a-InGaZnO (In:Ga:Zn = 4:2:3), O atom (neighbours Ga at 1.84 Å (which has 3 O), In at 2.17 Å (6 O), In at 2.19 Å (6 O), Zn at 2.49 Å (5 O); 2.72 Å from the defect) at an O vacancy holding one H (charge 0; as H on metal; the missing O was bonded to 1 In, 1 Ga and 2 Zn; nearest metals Zn at 1.8 Å, Ga at 1.9 Å, Zn at 2.1 Å, In at 2.6 Å and Zn at 3.3 Å) by LAK on r2SCAN geometries (remark: not checked against measurements; a learned potential made the glass; it may ionize in a larger cell; this form is never the stable one in HSE06) → isotropic ¹⁷O hyperfine coupling -74.1 MHz, principal ¹⁷O hyperfine value (smallest in size) -66.1 MHz, principal ¹⁷O hyperfine value (middle in size) -66.5 MHz, principal ¹⁷O hyperfine value (largest in size) -89.9 MHz